DFT results

| compound | symmetry | functional | maximum local magnetic moment [μB] | magnetisation μ0M [T] | absolute DOS spin polarization at EF [%] | energy by which FM order is favored over the best competing order [meV per magnetic atom] |
|---|---|---|---|---|---|---|
| VFeB2 | Pmc21 | r2SCAN | 2.07 | 0.79 | 11 | 30 |